Calculated properties

PBE0-D3(BJ) gives the gas-phase reaction GeCl4 + H2O → GeCl3(OH) + HCl an absolute value of the TS imaginary frequency of 427 cm^-1, a d(O-H) of the breaking bond in the transition state of 1.135 angstrom, a d(Ge-Cl) of the breaking bond in the transition state of 2.706 angstrom, a d(Cl-H) of the forming bond in the transition state of 1.614 angstrom and a d(Ge-O) of the forming bond in the transition state of 1.879 angstrom. PBE0-D3(BJ) predicts that the gas-phase reaction SiH3I → SiHI + H2 has a TS imaginary mode frequency (absolute value) of 1206 cm^-1, a shortest Si-H distance in the transition state (breaking bond) of 1.516 Å, a longest Si-H distance in the transition state (breaking bond) of 1.646 Å and a d(H–H) at the saddle point for the bond being formed of 1.205 angstrom. PBE0-D3(BJ) gives the gas-phase reaction TaCl4(NHMe) → TaHCl4 + HN=CH2 an absolute value of the TS imaginary frequency of 332 cm^-1, a d(C-H) of the breaking bond in the transition state of 1.996 angstrom, a d(Ta-N) of the breaking bond in the transition state of 2.277 angstrom and a d(Ta-H) of the forming bond in the transition state of 1.804 angstrom. PBE0-D3(BJ) predicts that the gas-phase reaction Mo(Me-amd)3 + H2 → MoH(Me-amd)2 + HMe-amd (Me-amd: N,N'-dimethylacetamidinato) has an absolute value of the TS imaginary frequency of 1084 cm^-1, a transition-state H-H bond length (bond being broken) of 1.011 angstrom, a d(Mo-N) of the breaking bond in the transition state of 2.218 angstrom, a d(N-H) of the forming bond in the transition state of 1.379 angstrom and a d(Mo-H) of the forming bond in the transition state of 1.903 angstrom. PBE0-D3(BJ) predicts that the gas-phase reaction ZrEt(NMe2)3 → ZrH(NMe2)3 + C2H4 has an absolute value of the TS imaginary frequency of 268 cm^-1, a d(C-H) of the breaking bond in the transition state of 1.830 angstrom, a d(Zr-C) of the breaking bond in the transition state of 2.609 angstrom and a d(Zr-H) of the forming bond in the transition state of 1.915 angstrom. PBE0-D3(BJ) gives the gas-phase reaction AlMe2(iPr) → AlHMe2 + propene an absolute value of the TS imaginary frequency of 704 cm^-1, a d(C-H) of the breaking bond in the transition state of 1.697 angstrom, a d(Al-C) of the breaking bond in the transition state of 2.152 angstrom and a d(Al-H) of the forming bond in the transition state of 1.677 angstrom. PBE0-D3(BJ) predicts that the gas-phase reaction TeH(OEt) → TeH2 + MeCHO has an absolute value of the TS imaginary frequency of 1082 cm^-1, a d(C-H) of the breaking bond in the transition state of 1.768 angstrom, a d(Te-O) of the breaking bond in the transition state of 2.195 angstrom and a d(Te-H) of the forming bond in the transition state of 1.921 angstrom. PBE0-D3(BJ) gives the gas-phase reaction RuCp(dmpd) + NH3 → Ru(dmpd)(NH2) + CpH (dmpd: 2,4-dimethylpentadienyl) an absolute value of the TS imaginary frequency of 968 cm^-1, a d(N-H) of the breaking bond in the transition state of 1.461 angstrom, a d(Ru-C) of the breaking bond in the transition state of 2.986 angstrom, a d(C-H) of the forming bond in the transition state of 1.261 angstrom and a d(Ru-N) of the forming bond in the transition state of 2.046 angstrom.